Simulation summary

Re_Mo in free-standing monolayer MoSi₂N₄ by r2SCAN+rVV10 (remark: depends on the cell's size; not checked against measurements) -> ΔHf(q = 0) vs hcp Re and bcc Mo 2.21 eV
As_S defect in a free-standing 1T-PtS₂ monolayer by rev-vdW-DF2 (remark: a lower bound, as the guest's own compounds aren't counted; not checked against measurements) -> formation enthalpy of the neutral defect in the Pt-rich limit, with the As chemical potential set by solid As 0.75 eV, formation enthalpy of the neutral defect in the S-rich limit, with the As chemical potential set by solid As 1.24 eV
Mo-substitutional Co in freestanding ML 2H-MoS₂ by r2SCAN+rVV10 (remark: not checked against measurements) -> ΔHf(q = 0) vs hcp Co and bcc Mo 4.21 eV
B_Se defect in a free-standing 1T-PtSe₂ monolayer by HSE06 (remark: depends on the cell's size; a hybrid suits the metal reservoir poorly; not checked against measurements) -> formation energy when neutral (from α-B and solid Se) 2.48 eV
Mn_Hf defect in a free-standing 1T-HfS₂ monolayer by HSE06 (remark: a hybrid suits the metal reservoir poorly; not checked against measurements) -> formation energy when neutral (from α-Mn and hcp Hf) 3.81 eV
W-substitutional Ta in freestanding ML 2H-WSe₂ by rev-vdW-DF2 (remark: depends on the cell's size; a carrier spreads over the cell; not checked against measurements) -> neutral formation energy from bcc Ta and bcc W -0.61 eV
Sn_Se in free-standing monolayer InSe by r2SCAN+rVV10 (remark: not checked against measurements) -> formation energy when neutral (from α-Sn and solid Se) 2.87 eV
adjacent V_Mo + H_ads pair (substitutional vanadium plus adatom) in freestanding 1L-MoTe₂ (2H) by rev-vdW-DF2 (remark: the same atoms are lower as another defect; not checked against measurements) -> formation energy when neutral (from bcc V, H2 gas and bcc Mo) 0.63 eV
Hf_Ti in free-standing monolayer TiS₃ by r2SCAN+rVV10 (remark: not checked against measurements) -> formation energy when neutral (from hcp Hf and hcp Ti) -0.80 eV
Au_Pd in free-standing monolayer penta-PdS₂ by HSE06 (remark: a hybrid suits the metal reservoir poorly; not checked against measurements) -> formation energy when neutral (from fcc Au and fcc Pd) 1.79 eV
1T-SnSe₂ (monolayer, free-standing), defect: Se adatom by rev-vdW-DF2 (remark: not checked against measurements) -> ΔEf (q = 0, solid Se reference) 0.67 eV, energy of formation when neutral, tin-rich environment 1.07 eV, energy of formation when neutral, selenium-rich environment 0.67 eV
free-standing Janus WSSe ML (2H) containing N at one Se site by HSE06 (remark: not checked against measurements) -> neutral defect formation energy referenced to N₂ gas and solid Se 1.45 eV
vacancy–impurity complex Sn_B–V_N in 2D h-BN (free-standing monolayer) by r2SCAN+rVV10 (remark: depends on the cell's size; not checked against measurements) -> formation energy when neutral (from α-Sn, α-B and N2 gas) 8.66 eV
Mn_Mo–V_Se complex in free-standing monolayer 2H-MoSe₂ by rev-vdW-DF2 (remark: its spin or shape changed in this method; a lower bound, as the guest's own compounds aren't counted; not checked against measurements) -> E_f(q = 0), Mo-rich, μ_Mn = μ(α-Mn) 2.59 eV, E_f(q = 0), Se-rich, μ_Mn = μ(α-Mn) 1.67 eV
W-substitutional Sn in freestanding ML 2H-WS₂ by HSE06 (remark: a lower bound, as the guest's own compounds aren't counted; not checked against measurements) -> E_f(q = 0), W-rich, μ_Sn = μ(α-Sn) 5.74 eV, E_f(q = 0), S-rich, μ_Sn = μ(α-Sn) 3.00 eV
Ir_Pd in free-standing monolayer penta-PdSe₂ by HSE06 (remark: a hybrid suits the metal reservoir poorly; a lower bound, as the guest's own compounds aren't counted; not checked against measurements) -> E^f(q = 0) at the Se-rich limit, Ir chemical potential set by bulk fcc Ir 0.16 eV, E^f(q = 0) at the Pd-rich limit, Ir chemical potential set by bulk fcc Ir 1.46 eV
1T-HfSe₂ (monolayer, free-standing), defect: Au adatom by rev-vdW-DF2 (remark: not checked against measurements) -> formation enthalpy of the neutral defect with respect to fcc Au 1.88 eV
P adatom on free-standing phosphorene by r2SCAN+rVV10 (remark: not checked against measurements) -> formation energy when neutral (from black P) 1.60 eV, formation energy when neutral (with P from the monolayer itself) 1.51 eV
Au adatom on a freestanding GaTe monolayer by HSE06 (remark: the same atoms are lower as another defect; not checked against measurements) -> formation enthalpy of the neutral defect with respect to fcc Au 1.99 eV
O_S defect in a free-standing 1T-SnS₂ monolayer by r2SCAN+rVV10 (remark: a lower bound, as the guest's own compounds aren't counted; not checked against measurements) -> energy of formation when neutral, tin-rich, taking oxygen from O₂ gas -2.20 eV, energy of formation when neutral, sulfur-rich, taking oxygen from O₂ gas -1.51 eV
an adatom of O on free-standing monolayer antimonene (buckled honeycomb) by r2SCAN+rVV10 (remark: depends on the cell's size; not checked against measurements) -> defect formation energy in the neutral charge state, with the chemical potential set by O₂ gas -1.41 eV
Re on Zr's site in free-standing monolayer 1T-ZrS2 by r2SCAN+rVV10 (remark: a lower bound, as the guest's own compounds aren't counted; not checked against measurements) -> E_f(q = 0), Zr-rich, μ_Re = μ(hcp Re) 4.96 eV, E_f(q = 0), S-rich, μ_Re = μ(hcp Re) -0.23 eV
O vacancy (V_O) in an unsupported SnO monolayer by rev-vdW-DF2 (remark: not checked against measurements) -> defect formation energy in the neutral charge state, with the chemical potential set by O₂ gas 4.11 eV, energy of formation when neutral, tin-rich environment 1.49 eV, energy of formation when neutral, oxygen-rich environment 4.11 eV
vacancy of Te beside a vacancy of Te across the layer in free-standing monolayer 2H-WTe2 by rev-vdW-DF2 (remark: not checked against measurements) -> ΔEf (q = 0, solid Te reference) 3.60 eV
P_Se defect in a free-standing 1T-ZrSe₂ monolayer by rev-vdW-DF2 (remark: depends on the cell's size; not checked against measurements) -> formation energy when neutral (from black P and solid Se) 1.76 eV